Simulation summary

## aqueous cleavage of the Si-O bond of Si(OH)-O at a corner of the cube Si8O12, whose other corners bear H (a cluster model of SiO2) by water, 3 further explicit waters, in pure water, an alternative to the lowest path found, associative path
ωB97M-V/SMD//B3LYP-D4 results
remark: this method missed its lab check
Gibbs energy of activation at 25 °C taken as the largest increase from the reactants or any preceding minimum: 102.3 kJ/mol

## HF2⁻ attack on a Si(OH)3-NHCH3 cluster representing SiCN with Si–N bond rupture in aqueous medium, 3 further explicit waters, etchant at 1 mol/L, associative path
DLPNO-CCSD(T)/CBS//B3LYP-D4 plus ωB97M-V/SMD solvation results
remark: this method missed its lab check; ωB97M-V's Si-N barriers are far below those from measured etch rates
Gibbs energy of activation at 25 °C taken as the largest increase from the reactants or any preceding minimum: 29.6 kJ/mol
log10 k (Eyring, per bond, k in s⁻¹, 25 °C, 1 M etchant): 7.6

## H3O⁺-mediated hydrolytic cleavage of the Si–Si bond in the silicon model cluster Si(SiH3)2(OH)-SiH3 in aqueous acid, 3 further explicit waters, etchant at 1 mol/L, direct path with no adduct
LC-ωPBE-D3(BJ)/SMD//B3LYP-D4 results
remark: this method missed its lab check; probably too high, as the hydronium must stay beside the bond
Gibbs energy of activation at 25 °C taken as the largest increase from the reactants or any preceding minimum: 174.2 kJ/mol
log10 k (Eyring, per bond, k in s⁻¹, 25 °C, 1 M etchant): -17.7

## the aqueous cleavage of the Ga-Sb bond of Ga(OH)2(H2O)-SbH2 (a cluster model of GaSb) by HF, 3 further explicit waters, etchant at 1 mol/L, a second alternative to the lowest path found, a path on which the metal first binds the new group
ωB97M-V/C-PCM//B3LYP-D4 results
remark: this method missed its lab check; the metal has fewer neighbors than in many solids, so may react far more easily than its film; the metal may hold too few waters; ωB97M-V's barriers on metals are below measured ones
Gibbs energy of activation at 25 °C taken as the largest increase from the reactants or any preceding minimum: 162.9 kJ/mol

## aqueous cleavage of the Si-O bond of Si(OH)3-OB(OH)3⁻ (a cluster model of borosilicate glass) by HF with H3O⁺, 3 further explicit waters, etchant at 1 mol/L, its parts already together, an alternative to the lowest path found, associative path
ωB97M-V/SMD//B3LYP-D4 results
remark: this method missed its lab check
Gibbs energy of activation at 25 °C taken as the largest increase from the reactants or any preceding minimum: 53.9 kJ/mol

## aqueous cleavage of the Si-B bond of SiH2(OH)-BH3⁻ (a cluster model of boron-doped silicon) by OH⁻, 3 further explicit waters, etchant at 1 mol/L, direct path with no adduct
ωB97M-V/SMD//B3LYP-D4 results
remark: this method missed its lab check; continuum solvation is poor at so high a charge
Gibbs energy of activation at 25 °C taken as the largest increase from the reactants or any preceding minimum: 159.1 kJ/mol
log10 k (Eyring, per bond, k in s⁻¹, 25 °C, 1 M etchant): -15.1
log k2 (Eyring, per bond, k2 in M⁻¹ s⁻¹, 25 °C, infinite dilution): -15.1

## the aqueous cleavage of the Si-Si bond of Si(SiH3)(CH3)(OH)-SiH3 (a cluster model of silicon with carbon) by water, 3 further explicit waters, in pure water, an alternative to the lowest path found, direct path with no adduct
ωB97M-V/C-PCM//B3LYP-D4 results
remark: this method missed its lab check
Gibbs energy of activation at 25 °C taken as the largest increase from the reactants or any preceding minimum: 113.5 kJ/mol

## H2SO4-mediated Si–O bond hydrolysis in Si(OH)3–OSi(OH)3 (SiO2 cluster model) in water, 3 further explicit waters, etchant at 1 mol/L, its parts already together, an alternative to the lowest path found, associative path
r2SCAN-D4/SMD//B3LYP-D4 results
remark: this method missed its lab check
Gibbs energy of activation at 25 °C taken as the largest increase from the reactants or any preceding minimum: 72.4 kJ/mol

## aqueous cleavage of the Ge-O bond of Ge(OH)3-OSiH3 (a cluster model of SiGe's oxide) by water (helped by NH3), 3 further explicit waters, etchant at 1 mol/L, associative path
PBE0-D3(BJ)/SMD//B3LYP-D4 results
remark: this method missed its lab check
Gibbs energy of activation at 25 °C taken as the largest increase from the reactants or any preceding minimum: 36.8 kJ/mol
log10 k (Eyring, per bond, k in s⁻¹, 25 °C, 1 M etchant): 6.4

## aqueous-phase Si–N bond scission via acidic hydrolysis with H3O⁺ at the Si(OH)2-NH site of a Si(OH)2NH(SiH2NH)2 ring cluster representing silicon nitride, 3 further explicit waters, etchant at 1 mol/L, associative path
ωB97M-V/SMD//B3LYP-D4 results
remark: this method missed its lab check; ωB97M-V's Si-N barriers are far below those from measured etch rates
Gibbs energy of activation at 25 °C taken as the largest increase from the reactants or any preceding minimum: 44.9 kJ/mol
log10 k (Eyring, per bond, k in s⁻¹, 25 °C, 1 M etchant): 4.9
log k2 (Eyring, per bond, k2 in M⁻¹ s⁻¹, 25 °C, infinite dilution): 4.9

## the aqueous oxidation of the Si-Sn bond of SiH2(OH)-SnH3 (a cluster model of SiGeSn) by peracetic acid, 3 further explicit waters, etchant at 1 mol/L, multistep oxidation
r2SCAN-D4/SMD//B3LYP-D4 results
remark: this method missed its lab check
Gibbs energy of activation at 25 °C taken as the largest increase from the reactants or any preceding minimum: 48.6 kJ/mol
log10 k (Eyring, per bond, k in s⁻¹, 25 °C, 1 M etchant): 4.3

## Si nitride Si-N bond cleavage by OH⁻ (Si(NH2)3-N(SiH3)2 cluster, aqueous phase), 3 further explicit waters, etchant at 1 mol/L, associative path
DLPNO-CCSD(T)/CBS//B3LYP-D4 plus ωB97M-V/SMD solvation results
remark: this method missed its lab check; ωB97M-V's Si-N barriers are far below those from measured etch rates
Gibbs energy of activation at 25 °C taken as the largest increase from the reactants or any preceding minimum: 66.4 kJ/mol
log10 k (Eyring, per bond, k in s⁻¹, 25 °C, 1 M etchant): 1.2

## reaction in which peroxyacetic acid oxidizes the Ge–Si bond of Ge(OSiH3)2(SiH3)-SiH3, a molecular model of SiGe underneath its native oxide, in water, 3 further explicit waters, etchant at 1 mol/L, multistep oxidation
r2SCAN-D4/SMD//B3LYP-D4 results
remark: this method missed its lab check; ωB97M-V's barriers for Ge and SiGe are far above those from measured etch rates
Gibbs energy of activation at 25 °C taken as the largest increase from the reactants or any preceding minimum: 73.0 kJ/mol
log10 k (Eyring, per bond, k in s⁻¹, 25 °C, 1 M etchant): 0.0

## cleavage of the Ge–O bond by NH3 in water for the Ge(OH)3-OSiH3 cluster model of oxidized SiGe, 3 further explicit waters, etchant at 1 mol/L, associative path
ωB97M-V/C-PCM//B3LYP-D4 results
remark: this method missed its lab check
Gibbs energy of activation at 25 °C taken as the largest increase from the reactants or any preceding minimum: 63.7 kJ/mol
log10 k (Eyring, per bond, k in s⁻¹, 25 °C, 1 M etchant): 1.6

## aqueous cleavage of the Ge-O bond of Ge(GeH3)3-OH (a cluster model of germanium) by F⁻, 3 further explicit waters, etchant at 1 mol/L, associative path
ωB97M-V/SMD//B3LYP-D4 results
remark: this method missed its lab check
Gibbs energy of activation at 25 °C taken as the largest increase from the reactants or any preceding minimum: 75.0 kJ/mol
log10 k (Eyring, per bond, k in s⁻¹, 25 °C, 1 M etchant): -0.4
log k2 (Eyring, per bond, k2 in M⁻¹ s⁻¹, 25 °C, infinite dilution): -0.4

## oxidation of the Si-Si linkage in SiHF2-SiH3 (a molecular model of silicon) in aqueous media with H2O2 as the oxidant, 3 further explicit waters, etchant at 1 mol/L, multistep oxidation
LC-ωPBE-D3(BJ)/SMD//B3LYP-D4 results
remark: this method missed its lab check
Gibbs energy of activation at 25 °C taken as the largest increase from the reactants or any preceding minimum: 76.2 kJ/mol
log10 k (Eyring, per bond, k in s⁻¹, 25 °C, 1 M etchant): -0.6